First-principles data

When an interstitial Pt atom (Ptᵢ) in non-crystalline SiO₂ (averaged over sites) is calculated with DFT-r2SCAN (remark: the same calculation in HSE06 failed its lab check; a learned potential made the glass), the transition level above valence band (+2/+1) is 0.42 eV, the transition level above valence band (+1/0) is 1.99 eV and the transition level above valence band (0/-1) is 4.98 eV.